r2SCAN+rVV10 run on molybdenum dichloride dioxide (MoO2Cl2), F on the O site (site 2 of 2) in a sheet, 1-in-8 replacement finished: total magnetization of the cell = 1 μB